First-principles data

According to DFT (r2SCAN), Cr2W3V4 (space group C2/m) has a R at λ = 450 nm of 58 %, a R at λ = 550 nm of 58 %, a R at λ = 633 nm of 58 % and a R at λ = 650 nm of 58 %. At the DFT (r2SCAN) level, Ba8Al10O5(BO3)12 (space group P-1) shows a CBM effective mass of 0.56 m0.